Computed values

Calculations on trigonal Cu2CdSnO4 (space group P312) with MACE-MPA-0 (machine-learned potential) yield a formation energy per atom of -1.1 eV/atom.
With GGA-PBEsol, we obtain for tetragonal Al5P3As2 (space group I-4m2) (remark: doubtful: it includes the strain energy of another functional's geometry) a formation energy per atom of -0.5 eV/atom.
With GGA-PBE, we obtain for IrPtSi2 (space group Pmc21) a formation energy per atom of -0.7 eV/atom.
Calculations on orthorhombic HfSiO4 (space group C2221) with SevenNet-0 (machine-learned potential) yield a formation energy per atom of -3.1 eV/atom. In the lab, HfSiO4 (hafnon (zircon structure), I41/amd) shows a formation enthalpy of -2050.6 kJ/mol (298 K, drop solution calorimetry).
With GGA-PBE, we obtain for tetragonal BiNbO4 (space group I-4m2) a formation energy per atom of -2.0 eV/atom.
Calculations on tetragonal LiAgGa2S4 (space group I-42m) with GGA-PBE (remark: doubtful: it includes the strain energy of another functional's geometry) yield a formation energy per atom of -0.7 eV/atom.
Calculations on K2MnSi3O9 (space group R3) with PBE+U yield a formation energy per atom of -2.8 eV/atom.
With DFT-LDA, we obtain for monoclinic HfTiBr8 (space group P2) (remark: doubtful: it includes the strain energy of another functional's geometry) a formation energy per atom of -1.6 eV/atom.